Relaxed structures from a DFT study of the reaction Ir(C2H4)2(acac)* → Ir(C2H4)2* + acac* on Ir(211) precovered with 1.6 acac per nm²

They can include metastable forms and reference structures, such as a clean host or a free molecule. Learned potentials proposed many of the starting structures, and made any amorphous part.

A slab (C15H21Ir120O6), relaxed in rev-vdW-DF2 with the first 60 atoms held:
162
Lattice="13.643 0 0 -2.7286 13.3674 0 0 0 27.5" pbc="T T F"
Ir 6.822 0 6
Ir -0.273 1.337 6
Ir 6.276 2.674 6
Ir -0.819 4.01 6
Ir 5.73 5.347 6
Ir -1.364 6.684 6
Ir 5.184 8.02 6
Ir -1.91 9.357 6
Ir 4.639 10.694 6
Ir -2.456 12.031 6
Ir 2.183 0.446 6.788
Ir 8.732 1.782 6.788
Ir 1.637 3.119 6.788
Ir 8.186 4.456 6.788
Ir 1.091 5.792 6.788
Ir 7.64 7.129 6.788
Ir 0.546 8.466 6.788
Ir 7.094 9.803 6.788
Ir 0 11.139 6.788
Ir 6.549 12.476 6.788
Ir 11.187 0.891 7.575
Ir 4.093 2.228 7.575
Ir 10.642 3.565 7.575
Ir 3.547 4.901 7.575
Ir 10.096 6.238 7.575
Ir 3.002 7.575 7.575
Ir 9.55 8.912 7.575
Ir 2.456 10.248 7.575
Ir 9.004 11.585 7.575
Ir 1.91 12.922 7.575
Ir 0 0 8.363
Ir 6.549 1.337 8.363
Ir -0.546 2.674 8.363
Ir 6.003 4.01 8.363
Ir -1.091 5.347 8.363
Ir 5.457 6.684 8.363
Ir -1.637 8.02 8.363
Ir 4.912 9.357 8.363
Ir -2.183 10.694 8.363
Ir 4.366 12.031 8.363
Ir 9.004 0.446 9.151
Ir 1.91 1.782 9.151
Ir 8.459 3.119 9.151
Ir 1.364 4.456 9.151
Ir 7.913 5.792 9.151
Ir 0.819 7.129 9.151
Ir 7.367 8.466 9.151
Ir 0.273 9.803 9.151
Ir 6.822 11.139 9.151
Ir -0.273 12.476 9.151
Ir 4.366 0.891 9.938
Ir 10.914 2.228 9.938
Ir 3.82 3.565 9.938
Ir 10.369 4.901 9.938
Ir 3.274 6.238 9.938
Ir 9.823 7.575 9.938
Ir 2.729 8.912 9.938
Ir 9.277 10.248 9.938
Ir 2.183 11.585 9.938
Ir 8.732 12.922 9.938
Ir 13.339 1.342 10.713
Ir 6.246 2.67 10.713
Ir 12.797 4.009 10.72
Ir 5.704 5.345 10.716
Ir 12.256 6.682 10.712
Ir 5.151 8.011 10.72
Ir 11.707 9.352 10.721
Ir 4.609 10.691 10.722
Ir 11.165 12.024 10.713
Ir 4.062 13.357 10.72
Ir 2.152 0.439 11.442
Ir 1.607 3.121 11.447
Ir 8.692 1.773 11.459
Ir 8.153 4.448 11.453
Ir 1.067 5.79 11.452
Ir 7.607 7.128 11.46
Ir 0.512 8.469 11.483
Ir 7.06 9.8 11.462
Ir -0.022 11.128 11.482
Ir 6.526 12.473 11.455
Ir 11.187 0.868 12.297
Ir 4.097 2.217 12.267
Ir 10.646 3.555 12.257
Ir 3.554 4.902 12.296
Ir 10.098 6.241 12.255
Ir 3.015 7.561 12.327
Ir 9.546 8.942 12.304
Ir 2.454 10.238 12.286
Ir 9.008 11.589 12.279
Ir 1.925 12.925 12.323
Ir 13.631 0.006 13.099
Ir 6.544 1.333 13.111
Ir 6.007 4.007 13.113
Ir 12.538 5.357 13.142
Ir 5.466 6.672 13.122
Ir 11.997 8.011 13.125
Ir 4.927 9.345 13.129
Ir 11.45 10.693 13.093
Ir 4.387 12.024 13.134
Ir 13.093 2.677 13.154
Ir 1.854 1.77 13.749
Ir 8.959 0.457 13.784
Ir 8.441 3.116 13.782
Ir 1.294 4.465 13.761
Ir 7.89 5.779 13.776
Ir 0.806 7.118 13.778
Ir 7.383 8.469 13.779
Ir 0.234 9.789 13.827
Ir 6.794 11.136 13.758
Ir -0.312 12.526 13.758
Ir 10.807 2.23 14.505
Ir 3.727 3.54 14.538
Ir 10.267 4.879 14.501
Ir 9.741 7.498 14.509
Ir 4.258 0.906 14.566
Ir 3.212 6.201 14.553
Ir 2.686 8.891 14.556
Ir 9.278 10.19 14.642
Ir 2.086 11.575 14.574
Ir 8.692 12.954 14.584
O -0.289 9.749 15.9
O 10.519 11.217 15.995
H 0.907 0.125 16.206
H 6.669 3.318 16.327
C 9.965 12.41 16.255
O 4.666 1.564 16.436
C 4.564 2.927 16.42
O 2.859 9.417 16.482
O 8.176 10.123 16.494
C 2.719 10.766 16.497
C 3.198 3.49 16.582
O 3.155 5.902 16.624
H 4.798 11.251 16.554
C 1.37 11.369 16.564
C 8.544 12.47 16.692
C 0.004 0.062 16.833
H 5.696 4.731 16.819
C 0.186 10.523 16.762
H 13.18 1.055 16.881
H 2.461 2.731 16.878
C 5.794 3.641 16.91
C 7.961 11.216 17.094
C 3.883 11.502 17.11
H 1.342 12.302 17.14
H 3.732 12.59 17.078
C 2.959 4.795 17.201
H 8.26 13.336 17.295
H -2.431 13.115 17.851
H 5.968 3.375 17.969
H -1.493 10.115 18.024
C -0.483 10.534 18.103
H 4.006 11.173 18.157
H 6.565 10.227 18.39
C 7.159 11.148 18.36
H 1.333 4.532 18.543
H -0.515 11.554 18.511
H 6.51 12.029 18.454
C 2.393 4.838 18.588
H 0.121 9.923 18.797
H 2.445 5.856 18.991
H 7.851 11.153 19.219
H 2.908 4.129 19.251
